DFT results

Compound  Case  Method  Remark  298 K enthalpy referenced to the isolated reactants [kJ/mol]
the reactant complex of the gas-phase ligand exchange Al(CH3CH(CH3)O)(CH3)2 + In(CH3)3 → Al(CH3)3 + In(CH3CH(CH3)O)(CH3)2  singlet  r2SCAN-D4//ωB97X-D3(BJ)  not checked against measurements  -60.7
reactant complex of the gas-phase ligand exchange Ni(tmeda)Cl2 + SiH(CH3)3 → NiH(tmeda)Cl + SiCl(CH3)3  triplet; tmeda: tetramethylethylenediamine  PBE0-D3(BJ)//ωB97X-D3(BJ)  not checked against measurements  -28.3
reactant complex of the gas-phase oxidative addition Rh(EtCp)(CO) + CH3CH2I → Rh(C2H5)(EtCp)I(CO)  spin multiplicity 1  PBE0-D3(BJ)//ωB97X-D3(BJ)  not checked against measurements  -124.7
reactant complex of the gas-phase abstraction Cu(P(CH3)3)Cp + NH2 → Cu(P(CH2)(CH3)2)Cp + NH3  2S+1 = 2  r2SCAN-D4//ωB97X-D3(BJ)  not checked against measurements  -99.5
reactant complex of the gas-phase oxidative addition Ru(Me-amd)2(CO) + SiH2Cl2 → RuH(Me-amd)2(SiHCl2)(CO)  singlet; Me-amd: N,N'-dimethylacetamidinate  PBE0-D3(BJ)//ωB97X-D3(BJ)  not checked against measurements  -81.0
pre-reaction complex for the gas-phase abstraction reaction IrH(CO)4 + Cl → Ir(CO)4 + HCl  2S+1 = 2  PW6B95-D3(BJ)//ωB97X-D3(BJ)  not checked against measurements; strong spin-orbit coupling is left out  -95.5
the product complex of the gas-phase ligand exchange TaH2(CH3)Cl2 + AlH3 → TaH3Cl2 + AlH2(CH3)  singlet  ωB97M-V//ωB97X-D3(BJ)  not checked against measurements  -160.8
reactant adduct of the vapor-phase abstraction step RuF5 + GeH3 → RuF4 + GeH3F  quintet  ωB97M-V//ωB97X-D3(BJ)  not checked against measurements  -73.2